{"compound": "orthorhombic Sr₂CdAs₂", "space_group": "Cmc2₁", "method": "r2SCAN+rVV10", "net magnetization [μB/atom]": 0.00}
{"compound": "trigonal AgScP₂Se₆", "space_group": "P-31c", "method": "r2SCAN+rVV10", "calculated density [g cm⁻³]": 4.71, "decomposition energy (negative if stable) [meV/atom]": -55, "crystal binding energy relative to isolated atoms [eV/atom]": 3.70}